crystal & space group & case & functional & remark & result & expt. \\
\hline
BaCrO$_6$SrTa & F$\bar{4}$3m & at a pressure of 8 GPa & PBEsol+U & not the ground state & largest local magnetic moment (spin contribution) 2.678 μB & - \\
ordered Cs$_{0.5}$Rb$_{0.5}$BrF & I4mm & - & HSE06 & - & elastic stiffness c33 35.37 GPa; elastic stiffness c44 3.28 GPa; Hill-averaged Poisson ratio 0.340; polycrystalline longitudinal elastic wave velocity v$_l$ 2.524 km s⁻¹; shear sound speed (polycrystalline) 1.242 km s⁻¹; Debye temperature Θ$_D$ from the average sound velocity 133.8 K & - \\
RhLiRb$_2$Br$_6$ & P$\bar{3}$m1 & - & SevenNet-0+D3(BJ) (machine-learned potential) & - & mean atomic volume 28.6 Å³ per atom & - \\
Al$_2$Ba$_3$Zn & P4/mmm & - & PET-OMAD-S (machine-learned potential) & - & lowest q = 0 optical phonon frequency ν$_{opt}$ (minus sign if imaginary) 51.45 cm⁻¹ & - \\
Be$_2$P$_2$Sr & I4/mmm & - & GGA-PBEsol & - & ΔH$_f$ -0.75 eV per atom & - \\
AgAuBr$_2$Cl$_2$ & P$\bar{1}$ & - & rVV10 & - & mean atomic volume 26.3 Å³ per atom & - \\
In8Bi7P & F-43m & - & PET-OMat-S (machine-learned potential) & - & largest normal-mode wavenumber at the simulation cell's Brillouin-zone center 228.6 cm⁻¹; alloy formation enthalpy from the F$\bar{4}$3m parent compounds InP and InBi 27.38 meV atom⁻¹ & - \\
GaZn & R$\bar{3}$m & - & r²SCAN & - & in-plane ρ$_0$ × λ (⊥ c) 6.175 10⁻¹⁶ Ω m²; ρ$_{0λ}$ along c 11.18 10⁻¹⁶ Ω m² & - \\
CsNa2BN2 & I4/mmm & - & DD-r²SCANH & - & computed E$_{gap}$ 4.75 eV & - \\
BrClI$_4$Rb$_2$Zr & I4mm & - & GGA-PBEsol & - & ΔH$_f$ -1.57 eV per atom & - \\
AsCuLi$_2$S$_4$ & I$\bar{4}$2m & - & LDA & - & ΔH$_f$ -0.68 eV per atom & - \\
AlAsIn$_3$N$_3$ & Cm & - & PET-OMat-S (machine-learned potential) & - & lowest q = 0 optical phonon frequency ν$_{opt}$ (minus sign if imaginary) 86.43 cm⁻¹ & - \\
BiO$_6$Sr$_2$Ta & R$\bar{3}$ & - & r²SCAN & doubtful & CBM effective mass 0.83 m₀ & - \\
Zr3AuAl3Si2 & P-62m & - & vdW-DF3-opt1 & - & computed E$_{gap}$ 0.00 eV & - \\
Ba$_2$CuIr & R3m & - & mBEEF & - & mean atomic volume 35.6 Å³ per atom & - \\
BaSi$_2$ (barium disilicide) & P4$_3$32 & +2% equibiaxial strain in (111), other strain components zero & mBJ & - & computed E$_{gap}$ 0.35 eV & unstrained BaSi2 (orthorhombic, BaSi2 type, Pnma): band gap = 1.3 eV (300 K, indirect; one of two listed values) \\